Formula  Symmetry  Functional  Result
hexagonal MnGeO3  P63/mmc  r2SCAN  shear modulus μ 54 GPa; elastic modulus 146 GPa
monoclinic Sr3Ni8B8  C2/m  PBEsol+DMFT at 600 K with a fixed double counting, paramagnetic  E_g (DMFT, paramagnetic) 0.0 eV; DMFT mass enhancement 1.17; linear specific-heat coefficient γ (DMFT, per f.u.) 17.4 mJ/(mol K²); largest DMFT instantaneous on-site magnetic moment (z component) 1.04 Bohr magnetons; maximum persistent local magnetic moment along one axis in the paramagnetic state (DMFT) 0.06 Bohr magnetons